rhombohedral Al2Co3 (space group No. 166) | r2SCAN meta-GGA | magnetic moment: 0.68 μB/atom
cubic GaMn4Nb4Ni4Tl3 (space group No. 215), same cell size and shape as Nb4Mn4Ni4Al3Ga | MACE-MPA-0 (machine-learned potential) | shear modulus (Hill average): 80.93 GPa | Young's modulus (Hill average): 217.2 GPa | elastic constant C11: 292.3 GPa | elastic constant C12: 197.4 GPa | elastic constant C44: 115.8 GPa | Poisson's ratio (Hill average): 0.342
trigonal zinc thiogallate (space group No. 164), P = 4 GPa | rev-vdW-DF2 | hole mass (harmonic mean over directions): 0.541 m_e
rhombohedral LiH3N3C3Se3Cl (space group No. 160) | GLLB-SC | calculated smallest direct gap: 2.596 eV
spinel magnesium orthogermanate | HLE17 | electron effective mass: 0.38 m_e
C6H14N8NiO2 (space group P21/c) | HSE06 hybrid DFT | calculated band gap: 2.92 eV
orthorhombic CrCu2GeSe4 (space group No. 31) | MACE-MPA-0 (machine-learned potential) | volume: 22.9 Å³/atom
rhombohedral MgS4Te2Zn5 (space group No. 146) | vdW-DF-cx | hole mass (harmonic mean over directions): 0.369 m_e
Be2Zn3S5 (space group R3m), +1.2% uniaxial strain along [0001] | PET-OMAD-S+D3(BJ) (machine-learned potential) | volume: 16.8 Å³/atom
Ca4TeSF4 (space group Cmmm), +1.2% uniaxial strain along [010] | r2SCAN meta-GGA | median energy of the optical transitions: 6.317 eV | energy relative to the unstrained cell: 0.695 meV/atom | uniaxial stress, positive in tension: 1.250 GPa
CsUAuTe3 (space group Cmcm), +1.2% biaxial strain in the (010) plane | r2SCAN meta-GGA | mean in-plane stress, positive in tension: 0.502 GPa
orthorhombic BiLi6O8Ta (space group No. 42), uniaxially strained by -2% along [010] | GGA-PBEsol | electron effective mass: 0.98 m_e